Simulation summary

According to r²SCAN, skutterudite CoSb3 (at 0.5 GPa) (remark: without LO-TO splitting) has a top optical phonon of 271 cm⁻¹. Measurements on CoSb3 (skutterudite, Im-3) at ambient pressure find a highest zone-centre phonon of 275 cm⁻¹ (highest infrared-active F_u mode, far-infrared spectroscopy). According to r²SCAN, NiSbSe (Pmn2_1) has an energy of formation of -0.31 eV per atom. At the PET-MAD-S 1.6+D3(BJ) (machine-learned potential) level, CsH2As (C2) shows a volume of 22.9 Å³ per atom. At the PET-OMAD-S (machine-learned potential) level, Ti4Pt4In2BiSb (I-4) (+1.5% uniaxial strain along [110]) shows an energy relative to the unstrained cell of 2.114 meV/atom and a uniaxial stress, positive in tension of 2.296 GPa.